Calculated properties

We ran GGA-PBEsol on NbTaO5 (space group Pm, monoclinic) and found that its volume is 13.7 Å³/atom.